- ZrMoO4 in I41/amd, (110) surface, 5.3 Å film: TM calculated bandgap energy 0.9 eV
- orthorhombic Au<sub>2</sub>Cu<sub>3</sub> intermetallic in Immm, (001) slab, film 14.6 angstroms in thickness: HSE (remark: doubtful: it includes the strain energy of another functional's geometry) specific surface energy 0.9 J/m^2; vs measured: Cu0.6Au0.4 (alloy): mean surface energy 0.93 J/m² (1123 K)
- tetragonal HfVAu<sub>4</sub> intermetallic in P4/mmm, (110) slab, film 4.9 angstroms in thickness: GGA-PBEsol net magnetic moment μ 0.3 μ_B/atom
- AgIn<sub>5</sub> intermetallic, (010)-oriented film, thickness ~13 Å, Ga replacing the outermost In atoms: MS0 (remark: doubtful) DOS near E<sub>F</sub> (about ±0.2 eV) 0.416 states/eV per atom
- PtPd8Sn2, (001) film, about 12 Å thick (on the ordered crystal's own axes): r²SCAN DOS near E<sub>F</sub> (about ±0.2 eV) 0.544 states/eV per atom
- AuCoS2 in R-3m, (10-10) surface, 3.8 Å film: r²SCAN net magnetic moment μ 0.2 μ_B/atom
- tetragonal SnAl<sub>4</sub>SiTe<sub>2</sub> in I-4: SevenNet-0 (machine-learned potential) volume per atom 29 Å^3/atom
- Co2Cu5 in C2/m, (100) surface, 4.1 Å film: DFT-LDA DOS near E<sub>F</sub> (about ±0.2 eV) 0.790 states/eV per atom, DOS spin polarization near E<sub>F</sub> -57.03 %, maximum atom-resolved spin moment 1.675 Bohr magnetons
- monoclinic cesium potassium aluminum telluride CsKAl<sub>2</sub>Te<sub>4</sub> in C2: r²SCAN harmonic mean of the directional hole effective masses 0.853 mₑ, polycrystalline shear modulus in the Voigt-Reuss-Hill approximation 5.06 GPa, Young's modulus (Voigt–Reuss–Hill average) 13.31 GPa, Poisson's ratio (Hill) 0.317, isotropic aggregate V<sub>P</sub> 2.221 km s⁻¹, polycrystalline transverse sound velocity 1.151 km s⁻¹
- monoclinic Al<sub>4</sub>Se<sub>5</sub>S in Cm: HSE formation energy per atom -1.0 eV/atom
- orthorhombic Cd<sub>2</sub>MgS<sub>2</sub>Se in Imm2, Sb<sub>Se</sub> defect, 1/5 substitution: DFT-LDA total spin moment m<sub>s</sub> of the cell 0.987 Bohr magnetons, maximum atom-resolved spin moment 0.206 Bohr magnetons
- orthorhombic Np<sub>2</sub>O<sub>2</sub>IBr in Imma: rMS-RPBEl (remark: doubtful: it includes the strain energy of another functional's geometry) formation energy per atom -1.8 eV/atom
- Sc3RhAl3Sn2 in P-62m: r2SCAN-L (remark: doubtful) DOS near E<sub>F</sub> (about ±0.2 eV) 0.317 states/eV per atom
- trigonal scandium indium tin fluoride ScInSnF<sub>6</sub> in P3, atomically thin sheet, 1 ML: vdW-DF-C09 (remark: doubtful) electron affinity χ 3.6 eV
- rhombohedral Mg<sub>2</sub>SeTe in R3m, neutral Se<sub>i</sub> defect, relative to the pure elements, supercell of 52 atoms: PET-OMAD-S (machine-learned potential) formation enthalpy 0.8 eV
- orthorhombic Sc<sub>6</sub>PtCu<sub>5</sub> intermetallic in Cmmm: r²SCAN DOS near E<sub>F</sub> (about ±0.4 eV) 0.657 states/eV per atom
- orthorhombic titanium tin oxide Ti<sub>3</sub>SnO in Cmcm: GGA-PBEsol formation energy per atom -1.3 eV/atom
- Li2PdBr6 in P-31m: HSE06+D3(BJ) calculated max. energy gap near E<sub>F</sub> 2.024 eV, calculated energy separation between the highest filled and lowest empty states 2.024 eV
- tetragonal MgScZr<sub>2</sub> intermetallic in P4mm, (110) slab, film 6.7 angstroms in thickness: HSE03 calculated bandgap energy 0.0 eV
- Cu3InSe4 in I-42m: DFT-LDA (remark: doubtful: it includes the strain energy of another functional's geometry) formation energy per atom -0.3 eV/atom
- Ag7Cu in Cmmm, (100) surface, 11.7 Å film: PET-OMat-S (machine-learned potential) specific surface energy 0.9 J/m^2
- monoclinic Mg<sub>2</sub>Au<sub>3</sub>Ag<sub>4</sub> intermetallic in C2/m, (001) slab, film 8.1 angstroms in thickness: r²SCAN electron work function 4.6 eV
- rhombohedral AlYCO in R-3m, neutral V<sub>Al</sub> defect, relative to the pure elements, supercell of 32 atoms: r²SCAN formation enthalpy 6.0 eV
- orthorhombic GaIn<sub>6</sub>PAs<sub>6</sub> in Imm2, neutral V<sub>As</sub> defect (site 1 of 6), relative to the pure elements, supercell of 28 atoms: DFT-LDA formation enthalpy 2.3 eV